{"compound": "the gas-phase ion-pair formation e⁻ + MoBr5 → MoBr4⁺ + Br⁻ + e⁻", "method": "PBE0-D3(BJ)//ωB97X-D3(BJ)", "remark": "not checked against measurements", "thermochemical threshold at 0 K [eV]": 6.40}
{"compound": "gas-phase dissociative electron attachment e⁻ + SiH3(OMe) → SiH3⁻ + OCH3", "method": "ωB97M-V//ωB97X-D3(BJ)", "remark": "not checked against measurements", "thermochemical threshold at 0 K [eV]": 3.24}
{"compound": "gas-phase dissociative electron attachment e⁻ + TaCl3(OMe) → TaCl2(OMe) + Cl⁻", "method": "r2SCAN-D4//ωB97X-D3(BJ)", "remark": "not checked against measurements", "thermochemical threshold at 0 K [eV]": 0.84}
{"compound": "the gas-phase dissociative ionization e⁻ + TiFCl → TiF⁺ + Cl + 2 e⁻", "method": "ωB97M-V//ωB97X-D3(BJ)", "remark": "not checked against measurements", "thermochemical threshold at 0 K [eV]": 11.79}
{"compound": "the gas-phase dissociative ionization e⁻ + As(OEt)3 → As(OEt)2⁺ + OEt + 2 e⁻", "method": "r2SCAN-D4//ωB97X-D3(BJ)", "remark": "not checked against measurements; a structure keeps a stray imaginary mode", "thermochemical threshold at 0 K [eV]": 9.80}
{"compound": "the gas-phase dissociative ionization e⁻ + Hacac → CH3C(O)CHC(CH2)OH⁺ (rearranged) + H + 2 e⁻", "system": "parent molecule: acetylacetone (enol)", "method": "CCSD(T)//ωB97X-D3(BJ)", "thermochemical threshold at 0 K [eV]": 12.43}
{"compound": "gas-phase ion-pair formation e⁻ + GaMe2(NMe2) → GaMe2⁺ + NMe2⁻ + e⁻", "method": "B2GP-PLYP-D3(BJ)//ωB97X-D3(BJ)", "remark": "not checked against measurements", "thermochemical threshold at 0 K [eV]": 8.89}
{"compound": "gas-phase dissociative ionization e⁻ + Ta(NtBu)H → TaH⁺ + NtBu + 2 e⁻", "method": "CCSD(T)//ωB97X-D3(BJ)", "remark": "not checked against measurements; a large triples correction; a ground state's spin is unsure; lacks the spin-orbit correction", "thermochemical threshold at 0 K [eV]": 13.44}
{"compound": "the gas-phase dissociative ionization e⁻ + HfEt → Hf⁺ + C2H5 + 2 e⁻", "method": "r2SCAN-D4//ωB97X-D3(BJ)", "remark": "not checked against measurements; an atom's spin-orbit lowering may be too small", "thermochemical threshold at 0 K [eV]": 9.16}
{"compound": "gas-phase ion-pair formation e⁻ + Bi(OMe) → Bi⁺ + OCH3⁻ + e⁻", "method": "B2GP-PLYP-D3(BJ)//ωB97X-D3(BJ)", "remark": "not checked against measurements; an atom's spin-orbit lowering may be too small", "thermochemical threshold at 0 K [eV]": 7.97}
{"compound": "gas-phase dissociative ionization e⁻ + MoOCl(OiPr) → MoO(OiPr) + Cl⁺ + 2 e⁻", "method": "ωB97M-V//ωB97X-D3(BJ)", "remark": "not checked against measurements", "thermochemical threshold at 0 K [eV]": 17.36}
{"compound": "Br⁻ production by DEA to gas-phase PdOBr with PdO as the neutral fragment", "method": "B2GP-PLYP-D3(BJ)//ωB97X-D3(BJ)", "remark": "not checked against measurements", "thermochemical threshold at 0 K [eV]": -0.65}